First-principles data

* α-cristobalite SiO$_{2}$(101) with a single-silanol density of 4.9 nm⁻², band of the Si-O stretch of OH bonded to Si (mixed with the bend of OH bonded to Si; the lower in wavenumber of 2 such; 2 modes per cell) at the reacting site after the step O-SiH2I* + H2O → O-SiH2(OH)* + HI (earlier: SiH2I2 binds at O-H and loses I as HI), slab model with a cell area of 1.6 nm²: PBEsol (remark: the product may have lower forms) mean internuclear distance r of the bonds taking part in the stretch 1.651 Å